{"formula": "aqueous reaction of HF with Si(NH2)3–NH2 (a molecular model of silicon nitride) to cleave the Si–N linkage", "case": "1 M etchant, 2 more waters treated explicitly, associative channel", "xc": "ωB97M-V/C-PCM//B3LYP-D4", "remark": "this method missed its lab check; the change with temperature is unreliable; ωB97M-V's Si-N barriers are far below those from measured etch rates", "log10 of the per-bond transition state theory rate in s⁻¹ at 80 °C in 1 M etchant": 9.0}
{"formula": "the aqueous oxidation of the Si-H bond of Si(SiH3)F2-H (a cluster model of silicon) by H2O2 with HCl", "case": "3 further explicit waters, etchant at 1 mol/L, its parts already together, multistep oxidation", "xc": "DLPNO-CCSD(T)/CBS//B3LYP-D4 plus ωB97M-V/SMD solvation", "remark": "this method missed its lab check; the change with temperature is unreliable", "log10 of the per-bond transition state theory rate in s⁻¹ at 80 °C with 1 M preformed etchant complex": -3.5}
{"formula": "the aqueous oxidation of the Si-H bond of SiF3-H by H2O2 with HCl", "case": "3 further explicit waters, etchant at 1 mol/L, its parts already together, multistep oxidation", "xc": "ωB97M-V/C-PCM//B3LYP-D4", "remark": "this method missed its lab check; the change with temperature is unreliable", "log10 of the per-bond transition state theory rate in s⁻¹ at 80 °C with 1 M preformed etchant complex": -4.5}
{"formula": "the aqueous cleavage of the Si-N bond of Si(NH2)3-NH2 (a cluster model of silicon nitride) by acid hydrolysis with H3O⁺", "case": "no further explicit waters, etchant at 1 mol/L, associative path", "xc": "LC-ωPBE-D3(BJ)/SMD//B3LYP-D4", "remark": "this method missed its lab check; the change with temperature is unreliable; with so few waters the barrier may be far off; ωB97M-V's Si-N barriers are far below those from measured etch rates", "log10 of the per-bond transition state theory rate in s⁻¹ at 80 °C in 1 M etchant": 3.7, "log10 of the per-bond transition state theory rate in s⁻¹ at 160 °C in 1 M etchant": 5.1}
{"formula": "aqueous cleavage of the Si-O bond of Si-OH at a corner of the cube Si8O12, whose other corners bear H (a cluster model of SiO2) by OH⁻", "case": "1 M etchant, 3 more waters treated explicitly, associative channel", "xc": "ωB97M-V/C-PCM//B3LYP-D4", "remark": "this method missed its lab check; the change with temperature is unreliable", "log10 of the per-bond transition state theory rate in s⁻¹ at 80 °C in 1 M etchant": 3.2}
{"formula": "Ge–Ge bond scission in GeH(OH)2-GeH3 (Ge cluster model) by aqueous OH⁻ in the presence of N(CH3)4⁺", "case": "3 additional explicit water molecules, 1 M preassociated etchant, associative pathway", "xc": "ωB97M-V/C-PCM//B3LYP-D4", "remark": "this method missed its lab check; the change with temperature is unreliable; ωB97M-V's barriers for Ge and SiGe are far above those from measured etch rates", "log10 of the per-bond transition state theory rate in s⁻¹ at 80 °C with 1 M preformed etchant complex": 4.2}
{"formula": "aqueous oxidation of the Si-H bond in Si(OH)3-H by H2O2 with NH3", "case": "stepwise oxidation by 1 molar preassociated etchant with 3 added explicit waters", "xc": "PBE0-D3(BJ)/SMD//B3LYP-D4", "remark": "this method missed its lab check; the change with temperature is unreliable", "log10 of the per-bond transition state theory rate in s⁻¹ at 80 °C with 1 M preformed etchant complex": 1.2}
{"formula": "reaction in which HF cleaves the Ge–N bond of GeF3-NH2, a model fragment of an oxidised germanium nitride surface, in an aqueous medium", "case": "1 M etchant, 3 more waters treated explicitly, associative channel", "xc": "LC-ωPBE-D3(BJ)/SMD//B3LYP-D4", "remark": "this method missed its lab check; the change with temperature is unreliable", "log10 of the per-bond transition state theory rate in s⁻¹ at 80 °C in 1 M etchant": -1.3}
{"formula": "F⁻-mediated Si–Si scission of Si(OH)3-Si(SiH3)(GeH3)2 (a cluster representing SiGe) in aqueous medium", "case": "1 M etchant, 3 more waters treated explicitly, associative channel", "xc": "PBE0-D3(BJ)/SMD//B3LYP-D4", "remark": "this method missed its lab check; the change with temperature is unreliable", "log10 of the per-bond transition state theory rate in s⁻¹ at 80 °C in 1 M etchant": 4.5}
{"formula": "Si-H cleavage, SiH2(GeH3)-H cluster for SiGe, F⁻ with NH4⁺, aqueous", "case": "3 additional explicit water molecules, 1 M preassociated etchant, associative pathway", "xc": "r²SCAN-D4/SMD//B3LYP-D4", "remark": "this method missed its lab check; the change with temperature is unreliable", "log10 of the per-bond transition state theory rate in s⁻¹ at 80 °C with 1 M preformed etchant complex": -0.8}
{"formula": "the aqueous cleavage of the Al-O bond of Al(OH)2(H2O)-OSi(OH)3 (a cluster model of a silicate of Al) by HF with H3O⁺", "case": "3 further explicit waters, etchant at 1 mol/L, its parts already together, a path on which the metal first binds the new group", "xc": "PBE0-D3(BJ)/SMD//B3LYP-D4", "remark": "this method missed its lab check; the change with temperature is unreliable; the metal has fewer neighbors than in many solids, so may react far more easily than its film; the metal may hold too few waters; ωB97M-V's barriers on metals are below measured ones; forms with a further bridge, which can be much lower, were left out", "log10 of the per-bond transition state theory rate in s⁻¹ at 80 °C with 1 M preformed etchant complex": 3.6}
{"formula": "Si-C scission of SiF3-C2H5 by F⁻ in water, modelling a low-k film before or after plasma exposure", "case": "1 M etchant, 3 more waters treated explicitly, associative channel", "xc": "PBE0-D3(BJ)/SMD//B3LYP-D4", "remark": "this method missed its lab check; the change with temperature is unreliable", "log10 of the per-bond transition state theory rate in s⁻¹ at 80 °C in 1 M etchant": -7.6}